Computed values

orthorhombic La2Ni7P4 [No. 31] / r2SCAN / Ni–P nearest-neighbor distance: 2.14 Å / La–P nearest-neighbor distance: 3.00 Å
Sr3Ag2 [P4/mbm] / r2SCAN / shortest Ag–Ag distance: 2.90 Å / Sr–Ag nearest-neighbor distance: 3.42 Å